Computed values

r2SCAN, with faces that a learned potential relaxed and DFT didn't run on Y₃CNF₂ (space group No. 160) finished: energy of formation of a 5 nm nanocrystal based on surface slabs optimised with an ML potential instead of DFT = -2.332 eV atom⁻¹